Simulation summary

1. B2 Ca1 O6 Ti1 (R-3, #148): HSE computed band gap 4.91 eV
2. Cr1 Na1 Pa1 S4 (Imma, #74): HSE computed band gap 0.32 eV